Formula; Symmetry; System; Functional; Remark; Result
cadmium metastannate; C2/m; -; DFT-PBEsol; doubtful; direction-averaged hole mass m_h (harmonic mean) 3.150 m_0
Cd4S3O; P-43m; -; PBE+D3(BJ); -; "direction-averaged hole mass m_h (harmonic mean) 0.221 m_0; modulus of rigidity (Hill average) 11.85 GPa; aggregate Young's modulus Y (VRH) 33.56 GPa; Γ-point frequency of the computational cell's topmost phonon branch 380.4 1/cm; energy relative to the composition-weighted average of CdO and CdS in their F-43m forms 37.00 meV per atom; Hill-averaged Poisson ratio 0.416"
ordered Sc0.6In0.2Al0.2N; I4mm; -; DFT-PBE; -; direction-averaged hole mass m_h (harmonic mean) 0.353 m_0
ordered Mg1.5Zn0.5SO; Cmmm; -; mBJ; -; direction-averaged hole mass m_h (harmonic mean) 1.458 m_0
CdHfCl6; R3; -; DFT (LDA); doubtful; direction-averaged hole mass m_h (harmonic mean) 1.955 m_0
HfZr2Si3N8; P1; -; DFT-PBEsol; -; "direction-averaged hole mass m_h (harmonic mean) 1.524 m_0; modulus of rigidity (Hill average) 72.68 GPa; aggregate Young's modulus Y (VRH) 189.2 GPa; Γ-point frequency of the computational cell's topmost phonon branch 890.0 1/cm; energy relative to the composition-weighted average of Hf3Si3N8 and Zr3Si3N8 in their R3 forms 0.272 meV per atom; Hill-averaged Poisson ratio 0.301"
zirconium molybdate; P-3m1; -; PBE+D3(BJ); doubtful; direction-averaged hole mass m_h (harmonic mean) 3.171 m_0
In3AlGa2S2Se4; Cm; -; PBE+D3(BJ); -; "direction-averaged hole mass m_h (harmonic mean) 0.252 m_0; energy relative to the composition-weighted average of In3Ga3S2Se4 and In3Al3S2Se4 in their Cm forms 3.968 meV per atom"
GeBi2Te4; R3m; -; rSCAN; -; direction-averaged hole mass m_h (harmonic mean) 0.390 m_0
Cu8O2SeS; F-43m; -; r2SCAN+D4; -; "direction-averaged hole mass m_h (harmonic mean) 0.461 m_0; Γ-point frequency of the computational cell's topmost phonon branch 644.0 1/cm"
ordered LuTa0.5Nb0.5O4; P2; -; DFT-r2SCAN; -; "direction-averaged hole mass m_h (harmonic mean) 1.776 m_0; energy relative to the composition-weighted average of LuTaO4 and LuNbO4 in their P2/c forms 0.604 meV per atom"
ordered Cd0.75Zn0.25Te0.75Se0.25; Amm2; -; AM05; -; "direction-averaged hole mass m_h (harmonic mean) 0.175 m_0; energy relative to the composition-weighted average of Cd3ZnTe4 and Cd3ZnSe4 in their Amm2 forms 0.188 meV per atom"
3R-MoSSe; R3m; nanosheet, 2L; DFT (LDA); -; direction-averaged hole mass m_h (harmonic mean) 1.019 m_0
ordered Hf0.5Zr0.5GeO4; P2; -; DFT-PBEsol; doubtful; direction-averaged hole mass m_h (harmonic mean) 2.511 m_0
SnBiSbTe4; C2/m; -; rVV10; doubtful: the gap is so narrow that the bands may be inverted; direction-averaged hole mass m_h (harmonic mean) 0.081 m_0
Ni2TiSnO6; R3; -; DFT-PBEsol; doubtful; direction-averaged hole mass m_h (harmonic mean) 2.817 m_0